monoclinic ordered As2S1.5Te1.5 [Cm], two-dimensional (2D) nanosheet, 1 layer by DFT-LDA => electron effective mass 0.13 mₑ
BaCaZnP2 [Cmc21] by optPBE-vdW => electron effective mass 0.34 mₑ
Sr2SbBr [I41/amd] by r2SCAN meta-GGA (remark: doubtful) => electron effective mass 0.40 mₑ
rhombohedral Bi2SSe2 [R3m], two-dimensional (2D) nanosheet, 1 layer by rVV10 => electron effective mass 0.11 mₑ
monoclinic NiC4N2H8O4 [C2/m], two-dimensional (2D) nanosheet, 1 layer by r2SCAN meta-GGA => electron effective mass 3.95 mₑ
orthorhombic ordered Si0.5Ge0.5C [Pmn2_1] by r2SCAN+D3(BJ) => electron effective mass 0.36 mₑ
rhombohedral PbBiLaSnO6 [R3] by DFT (PBEsol) => electron effective mass 0.74 mₑ
Zn2InPN4 [Pmn21] by mBEEF => electron effective mass 0.26 mₑ
monoclinic BaN3Cl [P2_1/m] by DFT-LDA => electron effective mass 0.97 mₑ
monoclinic Sn3SrBaO8 [Cm] by N12 => electron effective mass 0.39 mₑ
Cd4SiGeSe8 [Amm2] by r2SCAN meta-GGA => electron effective mass 0.20 mₑ
monoclinic BiYO4 [C2/c] by DFT (PBEsol) => electron effective mass 0.31 mₑ
rhombohedral B4PAs2Sb [R3m] by DFT (PBEsol) => electron effective mass 0.31 mₑ
SnGeS2Se2 [P21/m], sheet, 1 layer by r2SCAN meta-GGA (remark: doubtful) => electron effective mass 0.37 mₑ
Rb2PdH4 [I4/mmm] by r2SCAN meta-GGA => electron effective mass 0.80 mₑ
rhombohedral Bi2BaO4 [R-3m], two-dimensional (2D) nanosheet, 3 layers by r2SCAN+rVV10 => electron effective mass 1.47 mₑ
tetragonal CuBaAs [I4_1md] by r2SCAN meta-GGA (remark: doubtful: the gap is so narrow that the bands may be inverted) => electron effective mass 0.10 mₑ
monoclinic Bi2SSeI2 [Pm], two-dimensional (2D) nanosheet, 3 layers by rVV10 => electron effective mass 0.21 mₑ
CdBr2 [P63mc], sheet, 2 layers by r2SCAN+D3(BJ) => electron effective mass 0.33 mₑ
tetragonal BaHAt [P4/nmm] by mBEEF => electron effective mass 0.53 mₑ
orthorhombic PdCs2Te2 [Pbam] by HISS => electron effective mass 0.59 mₑ
triclinic ordered Mg2Zr0.5Ti0.5O4 [P-1] by AM05 (remark: doubtful) => electron effective mass 3.07 mₑ
monoclinic BiCuBaSe3 [P2_1/m] by r2SCAN+SOC => electron effective mass 0.34 mₑ
monoclinic PtHf3Se8 [C2/m] by HISS => electron effective mass 0.44 mₑ